PBEsol run on tetragonal Mn2BaPSb in I4mm, ↑↓↑↓ spin stacking of (110) planes finished: net moment = 0.38 μB per atom